Calculated properties

Calculations on a nearest-neighbor Si_Hf–V_O pair in monoclinic hafnium(IV) oxide (on the O site with 3 Hf neighbours at a mean 2.08 Å, net spin 0 μB at charge 0 and 1 μB at charge -1) with DD-r2SCAN (remark: one vibration describes it poorly; the host also self-traps holes; such values missed their lab check) yield an emission FWHM at 0 K for hole capture in charge state -1 of 0.39 eV. Calculations on a vacancy of O in theta-Al2O3 (C2/m) (on the O site with 3 Al neighbours at a mean 1.79 Å, net spin 1 μB at charge +1 and 0 μB at charge 0, in a metastable form at charge +1) with DD-r2SCAN (remark: one charge is never the lowest (negative U); such values missed their lab check) yield an emission FWHM at 0 K for electron capture in charge state +1 of 0.74 eV and an emission FWHM at 0 K for hole capture in charge state 0 of 0.74 eV. Calculations on a nearest-neighbor S_Si–F_i pair in elemental silicon (Si) (net spin 0 μB at charge +1 and 1 μB at charge 0) with HISS (remark: it has rearranged away from the named sites; such values missed their lab check) yield an emission FWHM at 0 K for hole capture in charge state 0 of 0.06 eV. Calculations on a nearest-neighbor Mg_Ga–V_Ga pair in β-gallium sesquioxide (on the Ga site with 4 O neighbours at a mean 1.84 Å and the Ga site with 6 O neighbours at a mean 2.00 Å, net spin 2 μB at charge -2 and 1 μB at charge -3, in a metastable form at charge -3) with DD-r2SCAN (remark: the pair isn't bound at some charges; the host also self-traps holes; its two charges lie on unlike sites; such values missed their lab check) yield an emission FWHM at 0 K for hole capture in charge state -3 of 0.59 eV. With hybrid DFT (HSE06), we obtain for C_O in magnesium monoxide (MgO) (net spin 1 μB at charge +3 and 2 μB at charge +2, in a metastable form at charge +2) (remark: it has rearranged away from the named sites; one charge is never the lowest (negative U); a lower electronic state was found; such values missed their lab check) an emission FWHM at 0 K for electron capture in charge state +3 of 0.62 eV and an emission FWHM at 0 K for hole capture in charge state +2 of 0.64 eV. With DD-r2SCAN, we obtain for a nearest-neighbor B_Ga–V_As pair in gallium monoarsenide (GaAs) (net spin 0 μB at charge +3 and 1 μB at charge +2) (remark: one charge is never the lowest (negative U); such values missed their lab check) an emission FWHM at 0 K for electron capture in charge state +3 of 0.08 eV. With DFT (r2SCAN), we obtain for W_Al in aluminium nitride (AlN) (net spin 1 μB at charge +2 and 2 μB at charge +1) (remark: such values missed their lab check) an emission FWHM at 0 K for electron capture in charge state +2 of 0.52 eV and an emission FWHM at 0 K for hole capture in charge state +1 of 0.51 eV. With HISS, we obtain for Ti on Y's site in cubic Y2O3 (Ia-3) (on the Y site with 6 O neighbours at a mean 2.28 Å, net spin 0 μB at charge +1 and 1 μB at charge 0) (remark: the host also self-traps holes; such values missed their lab check) an emission FWHM at 0 K for hole capture in charge state 0 of 0.67 eV. With DFT (r2SCAN), we obtain for a nearest-neighbor Ge_Si–Mg_Si pair in 4H-carborundum (on the hexagonal site of Si and the quasi-cubic site of Si, net spin 2 μB at charge 0 and 1 μB at charge -1) (remark: the pair isn't bound at some charges; such values missed their lab check) an emission FWHM at 0 K for electron capture in charge state 0 of 0.30 eV. Calculations on a nearest-neighbor B_Si–Si_N pair in β-trisilicon tetranitride (on the N site with 3 Si neighbours at a mean 1.74 Å, net spin 1 μB at charge -1 and 0 μB at charge -2, in a metastable form at charge -1) with DFT (r2SCAN) (remark: one charge is never the lowest (negative U); the same atoms are lower as another defect; such values missed their lab check) yield an emission FWHM at 0 K for electron capture in charge state -1 of 0.50 eV and an emission FWHM at 0 K for hole capture in charge state -2 of 0.51 eV.